## Ti2CoCu (space group P21/m)
r²SCAN results
computed energy band gap: 0.00 eV

## Ge2Si (space group C2/m)
B3PW91 results
computed energy band gap: 1.46 eV

## Mo3ReS8 (space group Pmm2), -4.5% biaxial strain in the (010) plane, other dimensions held
PBE+D3(BJ) results
computed energy band gap: 0.00 eV

## cubic perovskite barium zirconium oxide, at 8 GPa, started as Amm2
GGA-PBE results
computed energy band gap: 3.34 eV
experimental value: BaZrO3 (cubic perovskite, Pm-3m) at ambient pressure: band gap 5.3 eV